{"formula": "rhombohedral TlCrO3", "sg": "R3c, no. 161", "xc": "r2SCAN", "total magnetic moment per atom [μ_B/atom]": 0.00}
{"formula": "monoclinic La2NiFeO6", "sg": "P21/c, no. 14", "xc": "r2SCAN+U", "E_f [eV atom⁻¹]": -2.65}
{"formula": "LiCo2AlO4", "sg": "P-42m", "xc": "r2SCAN+U", "total magnetic moment per atom [μ_B/atom]": 0.00}
{"formula": "triclinic Fe3O5", "sg": "P-1, no. 2", "xc": "r2SCAN+U", "total magnetic moment per atom [μ_B/atom]": 0.12}
{"formula": "triclinic CuCdBS3", "sg": "P1, no. 1", "xc": "HSEsol", "computed smallest valence-to-conduction band separation at the same k-point [eV]": 2.64, "crystal density [g/cm³]": 4.66}
{"formula": "cubic MnNi6AlH", "sg": "F-43m, no. 216", "case": "double counting: fixed, kelvin: 600", "xc": "PBEsol+DMFT at 600 K with a fixed double counting", "DMFT magnetic-ion character of the band-edge states (lesser of the two edge values, 0 if there is no gap or a broad band defines it) [%]": 0.0}
{"formula": "tetragonal Yb3Ga4Al5", "sg": "P4/mmm, no. 123", "xc": "r2SCAN", "crystal density [g/cm³]": 7.02, "E_coh [eV atom⁻¹]": 3.38, "total DOS at the Fermi energy [per eV per atom]": 0.397}
{"formula": "monoclinic K3Mo2Cl12", "sg": "P2, no. 3", "xc": "r2SCAN+U+rVV10", "computed smallest valence-to-conduction band separation at the same k-point [eV]": 0.59}
{"formula": "NaNi2F6", "sg": "Pmn21", "xc": "r2SCAN+U", "maximum on-site magnetic moment [μB]": 1.45, "net magnetization [T]": 0.33, "unsigned degree of spin polarisation at EF [%]": 100}
{"formula": "Cs2BaSrBi2", "sg": "P21/m", "xc": "HSE06 with spin-orbit coupling", "ΔEg (smallest vertical gap minus band gap, HSE06 with SOC) [eV]": 0.02, "SOC-induced band gap narrowing (HSE06) [eV]": 0.38}
{"formula": "cubic HfNbV4", "sg": "F-43m, no. 216", "xc": "PBE", "computed E_gap [eV]": 0.00}
{"formula": "tetragonal ZrIn3", "sg": "I4/mmm, no. 139", "xc": "r2SCAN", "crystal density [g/cm³]": 8.08, "energy above the lowest-energy combination of other phases [meV per atom]": -15, "E_coh [eV atom⁻¹]": 3.56, "total DOS at the Fermi energy [per eV per atom]": 0.32}